Calculations on YBiV2O8 [I-4m2, #119] with r2SCAN yield a lattice constant a of 7.219 Å, a lattice constant c of 6.361 Å, a density of 5.287 g/cm³ and a mean distance to the nearest neighbour of 1.817 Å.

With TASK, we obtain for ordered Sc0.5Al0.5YN2 [P2/m, #10] (remark: doubtful) an electron effective mass of 0.31 electron masses.

Calculations on Li3Cl2At [Imm2, #44] (biaxially strained by -1.2% in the (001) plane) with PBEsol yield a volume of 24.2 Å³ per atom.

Calculations on ZrPt8 [I4/mmm] with GFN1-xTB (tight binding) yield a lowest optical phonon at the zone centre (negative if imaginary) of 71.11 cm⁻¹.

Calculations on YSc4AlN6 [P-3m1, #164] with PET-OMAD-S (machine-learned potential) yield a volume of 11.2 Å³ per atom.

With LDA, we obtain for CuGa4AlTe8 [P-42m] a shear modulus (Hill average) of 22.23 GPa, a Young's modulus (Hill average) of 56.20 GPa, an elastic constant C11 of 59.42 GPa, an elastic constant C12 of 31.84 GPa, an elastic constant C13 of 28.86 GPa and an elastic constant C33 of 58.93 GPa.

With PET-OMat-S (machine-learned potential), we obtain for Ti2WPt [Fm-3m, #225] a formation energy of -0.52 eV per atom.

Calculations on tetragonal silicon disulfide (biaxially strained by +1.6% in the (100) plane) with SG4 yield a calculated smallest direct gap of 3.176 eV.

With optPBE-vdW, we obtain for WHfSi2 [P21/m, #11] a density of states within about 0.2 eV of the Fermi level of 0.327 states/eV per atom.

With MACE-MPA-0+D3(BJ) (machine-learned potential), we obtain for Zn2HfO4 [C2/m, #12] (biaxially strained by -0.5% in the (010) plane) a lowest optical phonon at the zone centre (negative if imaginary) of 84.18 cm⁻¹.

With r2SCAN+rVV10, we obtain for AgNi2VS4 [P-42m, #111] (uniaxial strain ε = -1.2% along [110]) a magnetic moment of 0.25 μB per atom.

Calculations on Ni2PtAg3Bi6 [R-3, #148] (biaxially strained by -0.5% in the (0001) plane) with r2SCAN+SOC yield a calculated band gap of 0.00 eV.